At the HSE level, Be5Cu (F-43m) (on the lattice of Be5Pd) shows an average DOS within approximately ±0.2 eV of the Fermi level of 0.128 states/eV per atom.